Calculated properties

formula  system  method  remark  core-level C 1s binding energy (from the vacuum level of the adsorbate-free surface, calibrated to one measured line) [eV]
OH-terminated amorphous SiO2 (4.1 OH nm⁻²)  C atom (in C12H14Hf; bonded to 3 H and C; one of 2 alike) of the adsorbed product of the step O-H* + O-Hf(MeCp)2(OMe)* → (O)2Hf(MeCp)2* + MeOH (earlier: Hf(MeCp)2Me(OMe) binds at O-H and loses Me as CH4), coverage 0.69 per nm²  PBEsol ΔSCF on r2SCAN+rVV10 geometries  its lab check passed, but had no case like this; one small patch, and a learned potential made the glass; the surface is metastable, as it has a lower form; the product may have lower forms  290.60